First-principles data

We ran DFT (LDA) on Na5Cl4Br in C2/m and found that its volume is 22 Å³/atom.

We ran LAK on the AlBN2 (100) surface in P-4m2 (4.2 Å slab) (remark: doubtful: it includes the strain energy of another functional's geometry) and found that its surface energy σ is 2.4 J m⁻².

When Tl2PdBr2Cl4 in I4/mmm is calculated with DFT-PBEsol, the lattice parameter a is 6.927 angstrom and the unit-cell parameter c is 9.816 angstrom.

When a Zr-on-Ti substitution (3-fold site) in Ti8SiC3 in R-3m (sublattice concentration 1/16) is calculated with r²SCAN+SOC, the ΔE_sub is -0.4 eV.